Calculated properties

MgNiFeSnSe4 (space group Pmm2); HSE06+D3; formation energy: -0.7 eV per atom
Mn(SO4)2 (space group P-3); r2SCAN+U+rVV10; volume: 12 Å³ per atom
K2Na3B3 (potassium sodium boride) (space group P4/mmm), spin-unpolarized; DFT-r2SCAN; volume: 33 Å³ per atom
Ru4C (ruthenium carbide) (space group P-3m1); DFT-r2SCAN; density: 11.50 g/cm³; energy above competing phases: 167 meV/atom; cohesive energy: 6.39 eV/atom; states at Fermi level: 0.63 per eV per atom
MnZrF8 (manganese zirconium fluoride) (space group C2); r2SCAN+U; bulk modulus: 31 GPa
intermetallic NdCo2In (space group Pmma); DFT-r2SCAN; density: 8.09 g/cm³; energy above competing phases: 69 meV/atom; states at Fermi level: 0.58 per eV per atom
MnCa2GeO6 (space group P21/c); DFT-r2SCAN; formation energy: -2.5 eV per atom
silver orthovanadate (Ag3VO4) (space group Cmcm); DFT-HSE06; calculated least direct gap: 2.86 eV; density: 5.67 g/cm³; energy above competing phases: 21 meV/atom
MoMnSb2 (molybdenum manganese antimonide) (space group P3m1); r2SCAN+rVV10; density: 7.25 g/cm³; energy above competing phases: 59 meV/atom; cohesive energy: 3.83 eV/atom; states at Fermi level: 0.38 per eV per atom
CaZn3S4 (calcium zinc sulfide) (space group P-421m); DFT-r2SCAN; formation energy: -1.3 eV per atom
iron(II,III) oxide (Fe3O4) (space group C2/m); r2SCAN+U; bulk modulus: 171 GPa; vs observed: Fe3O4 (magnetite, Fd-3m): bulk modulus = 180 GPa (single crystal, isothermal, natural crystal, single-crystal X-ray diffraction)
Zn3WO6 (zinc tungsten oxide) (space group C2); DFT-r2SCAN; magnetic moment: 0.0 μB per atom
intermetallic V3In2Sn5 (space group Cmmm); DFT-r2SCAN; largest atomic moment: 2.28 μB; magnetisation: 0.00 T; size of the spin polarisation at Fermi level: 0.00 %
VSBr(101) surface (space group P21/m); r2SCAN+rVV10; surface energy: 0.3 J/m²
NiTi4N3 (nickel titanium nitride) (space group P63/mmc); DFT-r2SCAN (remark: the magnetic order is undecided); largest atomic moment: 0.16 μB; magnetisation: 0.03 T; size of the spin polarisation at Fermi level: 15 %; lead of parallel spins over the best other order: -0.4 meV per magnetic atom
Cs2NiO3 (cesium nickel oxide) (space group Cmcm); DFT-r2SCAN; formation energy: -1.2 eV per atom
Sr2Nb2O5 (strontium niobium oxide) (space group Cmcm); DFT-r2SCAN; density: 5.77 g/cm³; energy above competing phases: 38 meV/atom; cohesive energy: 6.28 eV/atom; states at Fermi level: 0.25 per eV per atom
GeV2S4 (space group Pm); r2SCAN+rVV10; density: 3.91 g/cm³; cohesive energy: 4.64 eV/atom; states at Fermi level: 0.008 per eV per atom
Ba6Nb3Mo4O21 (barium niobium molybdenum oxide) (space group R-3); DFT-r2SCAN; largest atomic moment: 1.05 μB; magnetisation: 0.00 T
bismuth oxide (Bi2O3) (space group Pnma); DD-r2SCANH with spin-orbit coupling; calculated band gap: 2.0 eV; vs observed: Bi2O3 (P21/c): band gap = 2.8 eV (approximate)
CrTe (space group P63/mmc), (10-10) surface; DFT-r2SCAN; work function: 4.5 eV
AuIrO4 (space group C2/m); DFT-r2SCAN; density: 9.61 g/cm³; energy above competing phases: 54 meV/atom; cohesive energy: 4.13 eV/atom; states at Fermi level: 0.26 per eV per atom
LiLuN3O9Cl (space group P1); DFT-HSE06; formation energy: -1.1 eV per atom
GaAgSiO5 (space group C2/c); DFT-r2SCAN; magnetic moment: 0.0 μB per atom